formula  system  functional  remark  ΔE_seg for the lowest-energy segregation site, bulk CoSi2 substitutional reference (negative = attractive) [eV]
Zn substituting for Co at the coincidence interface of Si-terminated CoSi2(111) with Ta-terminated WC-type TaN(0001)  one solute atom per 0.86 nm², matched at 7:12 surface cells, rotated by 10.9°, TaN strained by -2.2% and -2.2%  DFT-r2SCAN  not checked against measurements; an idealized interface, with no sites tried inside the TaN  -0.33